Simulation summary

| formula | space group | system | theory | remark | electron affinity (semilocal DFT) [eV] | depth of the valence band maximum below the vacuum level in semilocal DFT [eV] | measured |
|---|---|---|---|---|---|---|---|
| CsZr2(AsO4)3 | R-3c | (01-12) surface | r2SCAN+rVV10 | - | 2.45 | 7.82 | - |
| RbTaNb2O8 (100) | C2/c | - | r2SCAN+rVV10 | - | -0.27 | 3.64 | - |
| Be2Si2As3P (11-1) | C2 | - | r2SCAN+rVV10 | - | 4.24 | 5.44 | - |
| magnesium dodecaboride (MgB12) | Fm-3m | (110) facet | r2SCAN+rVV10 | the crystal distorts in a learned potential | 4.63 | 5.17 | - |
| copper(II) chloride (CuCl2) | Pnnm | (110) facet | r2SCAN+rVV10 | - | 6.22 | 7.36 | - |
| cubic germanium telluride (100) | Fm-3m | - | r2SCAN+rVV10 | the crystal distorts in a learned potential | 4.11 | 4.23 | GeTe (R3m): electron affinity = 4.2 eV (2e+20 carriers per cm³, from Al-Al2O3-GeTe junction, tunnelling) |
| gallium oxyhydroxide (GaO(OH)) | P6_3mc | (10-10) facet | r2SCAN+rVV10 | the crystal distorts in a learned potential | 3.27 | 7.49 | - |
| CuNbF8 | P21 | (001) surface | r2SCAN+rVV10 | - | 8.36 | 10.32 | - |
| melilite-type strontium magnesium disilicate (001) | - | - | r2SCAN+rVV10 | - | -1.73 | 3.48 | - |
| Ge3Se5F2 (001) | P2_1 | - | r2SCAN+rVV10 | - | 5.54 | 7.16 | - |
| Ca4Ta2O9 | P-3c1 | (0001) surface | r2SCAN meta-GGA | - | -1.18 | 3.90 | - |
| ZnInGa2As3Te (010) | Pmn2_1 | - | r2SCAN+rVV10 | - | 4.42 | 5.03 | - |
| LiZnSnSbO6 (100) | Pnn2 | - | r2SCAN+rVV10 | - | 3.19 | 6.05 | - |
| InSb2Se (010) | P-1 | - | r2SCAN+rVV10 | - | 4.21 | 4.84 | - |
| Nb2O2F3 (100) | C2/c | - | r2SCAN+rVV10 | - | 5.29 | 5.60 | - |
| lithium dichromate (Li2Cr2O7) | Fdd2 | (100) facet | r2SCAN+rVV10 | - | 5.68 | 8.20 | - |